Calculated properties

Formula; Space group; System; Theory; Result
ordered Ba₀.₅Sr₀.₅TaO₃; P4/mmm; +3.6% shear strain between [001] and [110]; MACE-MPA-0 (machine-learned potential); "energy relative to the unstrained cell 2.877 meV/atom; shear stress 1.872 GPa"
CsH₂I; Pmmn; +1.6% biaxial strain in the (001) plane; DFT (LDA); "energy relative to the unstrained cell 1.159 meV/atom; mean in-plane stress, positive in tension 0.408 GPa"
K₂CaIBr₃; Cm; +2% uniaxial strain along [010]; MS0; "energy relative to the unstrained cell 1.276 meV/atom; uniaxial stress, positive in tension 0.601 GPa"
Ca₃CdO₄; Pmmm; -0.5% biaxial strain in the (001) plane; PET-OMAD-S+D3(BJ) (machine-learned potential); "energy relative to the unstrained cell 0.510 meV/atom; mean in-plane stress, positive in tension -1.257 GPa"